one-shot HSE06 on r2SCAN+rVV10 orbitals and geometries predicts that a freestanding (110)-oriented ZrO₂ thin film 8 cation layers thick, cut from the ferroelectric orthorhombic Pca2_1 phase (polar axis c, with 1 NH3 taken up on each face per 37 Å² cell) (remark: not checked against measurements; sensitive to the arrangement of H; the k-mesh can miss a band edge) has an electron affinity (from the bulk band edge, mean of both faces) of 1.25 eV.

HSE06 on r2SCAN+rVV10 geometries predicts that a free-standing (100) film of 4 cation layers cut from polar orthorhombic (Pca21) Hf0.5Zr0.5O2 (polar axis c, Hf and Zr in alternate planes, with 2 × (O replaced by 2 F) on each face per 26 Å² cell) (remark: not checked against measurements; the k-mesh can miss a band edge) has an electron affinity (from the bulk band edge, polarization's positive face) of 4.64 eV and an electron affinity (from the bulk band edge, polarization's negative face) of 4.70 eV.

one-shot HSE06 on r2SCAN+rVV10 orbitals and geometries gives an isolated slab with 8 metal-atom layers built from bulk P42/nmc HfO₂ in the (100) orientation (indexed on a 3.6 × 3.6 × 5.2 Å cell, with 3 × (O replaced by 2 F) on each face per 37 Å² cell) (remark: not checked against measurements; it may have no barrier to the lower form; only metastable; the k-mesh can miss a band edge) an electron affinity (from the bulk band edge, face with the higher vacuum level) of 4.54 eV and an electron affinity (from the bulk band edge, face with the lower vacuum level) of 4.36 eV.